First-principles data

Task: estimate the PBE result for trigonal ordered HgSe$_{0.5}$Te$_{0.5}$ (P3m1).
Answer: energy difference ΔE with respect to the P$\bar{4}$m2 phase 9.80 meV per atom

Q: What does MACE-MPA-0 (machine-learned potential) give for monoclinic TaScO$_{4}$ (C2/c)?
A: The energy difference ΔE with respect to the P$\bar{4}$m2 phase is -91.10 meV per atom.